SrMg2N2 (P-3m1), biaxially strained by -1.2% in the (0001) plane
functional: DFT (PBE)
lowest zone-center optical phonon frequency (negative if imaginary): 131.7 cm⁻¹
mean electronic dielectric constant ε∞: 6.132
directionally averaged long-wavelength refractive index: 2.476

Mg2ZnO3 (I4/mmm)
functional: SevenNet-0 (machine-learned potential)
lowest zone-center optical phonon frequency (negative if imaginary): 152.7 cm⁻¹

TaNbO5 (I4mm)
functional: PET-MAD-S 1.6 (machine-learned potential)
lowest zone-center optical phonon frequency (negative if imaginary): -183.4 cm⁻¹

ordered CuSn0.5Ge0.5O3 (R3)
functional: MACE-MPA-0 (machine-learned potential)
lowest zone-center optical phonon frequency (negative if imaginary): 92.54 cm⁻¹

antiperovskite Ca3SnO (Pm-3m)
functional: SevenNet-l3i5 (machine-learned potential)
lowest zone-center optical phonon frequency (negative if imaginary): 106.8 cm⁻¹

ordered CuGa0.5Al0.5O2 (P-3m1)
functional: r2SCAN meta-GGA
lowest zone-center optical phonon frequency (negative if imaginary): 63.19 cm⁻¹

AuInSn (F-43m)
functional: DFT (PBEsol)
lowest zone-center optical phonon frequency (negative if imaginary): 118.8 cm⁻¹

W5MoN6 (P-6m2)
functional: PET-OMat-S (machine-learned potential)
lowest zone-center optical phonon frequency (negative if imaginary): 40.91 cm⁻¹

CuPt-ordered Ga0.5Al0.5As, P = 1 GPa
functional: DFT (PBE)
lowest zone-center optical phonon frequency (negative if imaginary): 64.90 cm⁻¹

ordered In0.5Al0.5BP2 (R3m)
functional: PET-MAD-S 1.6 (machine-learned potential)
lowest zone-center optical phonon frequency (negative if imaginary): 55.44 cm⁻¹

Sc2SeTe2, sheet
functional: DFT (PBEsol)
lowest zone-center optical phonon frequency (negative if imaginary): 50.48 cm⁻¹

WMoS2Se2 (Pm), +4.5% uniaxial strain along [100], other dimensions held
functional: PBE+D3(BJ)
lowest zone-center optical phonon frequency (negative if imaginary): 113.5 cm⁻¹
mean electronic dielectric constant ε∞: 13.48
directionally averaged long-wavelength refractive index: 3.672

HfWVC2 (R3m)
functional: PET-OMat-S (machine-learned potential)
lowest zone-center optical phonon frequency (negative if imaginary): 94.18 cm⁻¹

matlockite-type BaFI, uniaxial [110] strain of -2.25%
functional: r2SCAN meta-GGA
remark: doubtful: it relaxed to a cell whose proportions differ from the given one's by over 8%
lowest zone-center optical phonon frequency (negative if imaginary): 62.80 cm⁻¹
mean electronic dielectric constant ε∞: 3.464
directionally averaged long-wavelength refractive index: 1.861

ordered Hg0.8Cd0.2Te (Imm2)
functional: Stillinger-Weber (force field)
lowest zone-center optical phonon frequency (negative if imaginary): 33.14 cm⁻¹

AgAl3 (Pm-3m)
functional: EAM (force field)
lowest zone-center optical phonon frequency (negative if imaginary): 133.4 cm⁻¹

ordered In0.5Ga0.5N (Pmc21)
functional: GFN1-xTB (tight binding)
lowest zone-center optical phonon frequency (negative if imaginary): 68.92 cm⁻¹

GaB3P4 (P-43m)
functional: DFT (PBEsol)
lowest zone-center optical phonon frequency (negative if imaginary): 176.0 cm⁻¹

CaTiMn4Si4 (C2/m)
functional: PET-OMat-S (machine-learned potential)
lowest zone-center optical phonon frequency (negative if imaginary): 116.9 cm⁻¹

hafnium silicon telluride (HfSiTe), nanosheet
functional: r2SCAN meta-GGA
lowest zone-center optical phonon frequency (negative if imaginary): 59.53 cm⁻¹

Pt3Li (Pm-3m)
functional: DFT (PBEsol)
lowest zone-center optical phonon frequency (negative if imaginary): 120.3 cm⁻¹

Cu4In3Sn (Pmm2)
functional: MACE-MPA-0 (machine-learned potential)
lowest zone-center optical phonon frequency (negative if imaginary): 38.43 cm⁻¹

L10 NiZn, biaxially strained by -2.4% in the (001) plane
functional: DFT (PBE)
lowest zone-center optical phonon frequency (negative if imaginary): 202.6 cm⁻¹

matlockite-type BaFCl (P4/nmm)
functional: DFT (PBE)
lowest zone-center optical phonon frequency (negative if imaginary): 76.92 cm⁻¹